compound  system  functional  remark  result
gaseous PtOF2  name: difluorooxoplatinum  G0W0@ωB97X-D3(BJ)//ωB97X-D3(BJ)  not checked against measurements  binding energy of the occupied level numbered 19 from the HOMO, degenerate sets counted once 32.7 eV; binding energy of the occupied level numbered 20 from the HOMO, degenerate sets counted once 35.8 eV
gaseous MoCp(CO)  name: carbonyl(cyclopentadienyl)molybdenum  G0W0@ωB97X-D3(BJ)//ωB97X-D3(BJ)  not checked against measurements; a ground state's spin is unsure  binding energy of the occupied level numbered 19 from the HOMO, degenerate sets counted once 32.4 eV
gaseous Si(OH)(OEt)2  name: diethoxo(hydroxo)silicon  G0W0@ωB97X-D3(BJ)//ωB97X-D3(BJ)  not checked against measurements  binding energy of the occupied level numbered 19 from the HOMO, degenerate sets counted once 20.7 eV; binding energy of the occupied level numbered 20 from the HOMO, degenerate sets counted once 24.2 eV; binding energy of the occupied level numbered 21 from the HOMO, degenerate sets counted once 30.9 eV; binding energy of the occupied level numbered 22 from the HOMO, degenerate sets counted once 31.6 eV
gaseous Si(OMe)3(OCH2CF3)  name: trimethoxy(2,2,2-trifluoroethoxy)silane  G0W0@ωB97X-D3(BJ)//ωB97X-D3(BJ)  -  binding energy of the occupied level numbered 19 from the HOMO, degenerate sets counted once 18.4 eV; binding energy of the occupied level numbered 20 from the HOMO, degenerate sets counted once 19.2 eV
gaseous CoFCl(tmeda)  name: chlorofluoro(tetramethylethylenediamine)cobalt  G0W0@ωB97X-D3(BJ)//ωB97X-D3(BJ)  not checked against measurements  binding energy of the occupied level numbered 19 from the HOMO, degenerate sets counted once 12.3 eV; binding energy of the occupied level numbered 20 from the HOMO, degenerate sets counted once 12.8 eV; binding energy of the occupied level numbered 21 from the HOMO, degenerate sets counted once 12.8 eV; binding energy of the occupied level numbered 22 from the HOMO, degenerate sets counted once 13.2 eV; binding energy of the occupied level numbered 23 from the HOMO, degenerate sets counted once 13.3 eV; binding energy of the occupied level numbered 24 from the HOMO, degenerate sets counted once 13.6 eV
gaseous WF6(SMe2)  name: (dimethyl sulfide)hexafluorotungsten  G0W0@ωB97X-D3(BJ)//ωB97X-D3(BJ)  not checked against measurements  binding energy of the occupied level numbered 19 from the HOMO, degenerate sets counted once 21.0 eV; binding energy of the occupied level numbered 20 from the HOMO, degenerate sets counted once 24.0 eV; binding energy of the occupied level numbered 21 from the HOMO, degenerate sets counted once 26.5 eV; binding energy of the occupied level numbered 22 from the HOMO, degenerate sets counted once 36.1 eV; binding energy of the occupied level numbered 23 from the HOMO, degenerate sets counted once 37.0 eV
gaseous Fe(C2H4)(CO)3  name: tricarbonyl(ethylene)iron  G0W0@ωB97X-D3(BJ)//ωB97X-D3(BJ)  not checked against measurements; a ground state's spin is unsure  binding energy of the occupied level numbered 19 from the HOMO, degenerate sets counted once 16.6 eV; binding energy of the occupied level numbered 20 from the HOMO, degenerate sets counted once 18.6 eV; binding energy of the occupied level numbered 21 from the HOMO, degenerate sets counted once 19.0 eV; binding energy of the occupied level numbered 22 from the HOMO, degenerate sets counted once 20.0 eV; binding energy of the occupied level numbered 23 from the HOMO, degenerate sets counted once 24.9 eV; binding energy of the occupied level numbered 24 from the HOMO, degenerate sets counted once 34.5 eV
gaseous MnOCl2  name: dichlorooxomanganese  G0W0@ωB97X-D3(BJ)//ωB97X-D3(BJ)  not checked against measurements  binding energy of the occupied level numbered 19 from the HOMO, degenerate sets counted once 15.9 eV; binding energy of the occupied level numbered 20 from the HOMO, degenerate sets counted once 25.3 eV; binding energy of the occupied level numbered 21 from the HOMO, degenerate sets counted once 29.5 eV; binding energy of the occupied level numbered 22 from the HOMO, degenerate sets counted once 30.2 eV
gaseous Cr(CO)4(PMe3)  name: tetracarbonyl(trimethylphosphine)chromium  G0W0@ωB97X-D3(BJ)//ωB97X-D3(BJ)  not checked against measurements  binding energy of the occupied level numbered 19 from the HOMO, degenerate sets counted once 17.8 eV; binding energy of the occupied level numbered 20 from the HOMO, degenerate sets counted once 18.3 eV; binding energy of the occupied level numbered 21 from the HOMO, degenerate sets counted once 18.3 eV; binding energy of the occupied level numbered 22 from the HOMO, degenerate sets counted once 18.8 eV; binding energy of the occupied level numbered 23 from the HOMO, degenerate sets counted once 23.1 eV; binding energy of the occupied level numbered 24 from the HOMO, degenerate sets counted once 24.9 eV
gaseous ZrCp(NMe2)2  name: (cyclopentadienyl)bis(dimethylamido)zirconium  G0W0@ωB97X-D3(BJ)//ωB97X-D3(BJ)  not checked against measurements  binding energy of the occupied level numbered 19 from the HOMO, degenerate sets counted once 19.6 eV; binding energy of the occupied level numbered 20 from the HOMO, degenerate sets counted once 22.5 eV; binding energy of the occupied level numbered 21 from the HOMO, degenerate sets counted once 26.6 eV; binding energy of the occupied level numbered 22 from the HOMO, degenerate sets counted once 26.7 eV; binding energy of the occupied level numbered 23 from the HOMO, degenerate sets counted once 26.8 eV; binding energy of the occupied level numbered 24 from the HOMO, degenerate sets counted once 34.8 eV
gaseous ZrCl3(hfac)  name: trichloro(hexafluoroacetylacetonato)zirconium  G0W0@ωB97X-D3(BJ)//ωB97X-D3(BJ)  not checked against measurements  binding energy of the occupied level numbered 19 from the HOMO, degenerate sets counted once 18.4 eV; binding energy of the occupied level numbered 20 from the HOMO, degenerate sets counted once 19.5 eV; binding energy of the occupied level numbered 21 from the HOMO, degenerate sets counted once 19.5 eV; binding energy of the occupied level numbered 22 from the HOMO, degenerate sets counted once 21.2 eV; binding energy of the occupied level numbered 23 from the HOMO, degenerate sets counted once 21.9 eV; binding energy of the occupied level numbered 24 from the HOMO, degenerate sets counted once 22.9 eV
gaseous tfac  name: the neutral radical of the trifluoroacetylacetonato ligand  G0W0@ωB97X-D3(BJ)//ωB97X-D3(BJ)  not checked against measurements  binding energy of the occupied level numbered 19 from the HOMO, degenerate sets counted once 17.2 eV; binding energy of the occupied level numbered 20 from the HOMO, degenerate sets counted once 17.4 eV; binding energy of the occupied level numbered 21 from the HOMO, degenerate sets counted once 18.5 eV; binding energy of the occupied level numbered 22 from the HOMO, degenerate sets counted once 19.5 eV; binding energy of the occupied level numbered 23 from the HOMO, degenerate sets counted once 20.8 eV; binding energy of the occupied level numbered 24 from the HOMO, degenerate sets counted once 21.9 eV